Simulation summary

We ran r²SCAN on trigonal WMo₂O₈ (space group No. 164) and found that its electronic density of states near the Fermi level (within about 0.4 eV) is 0.270 states/eV per atom.